{"compound": "Ba3SrMg2P4", "space_group": "Cm", "method": "vdW-DF3-opt2", "mixing energy relative to Ba2MgP2 and Sr2MgP2 in the Cmc21 structure [meV/atom]": -6.868}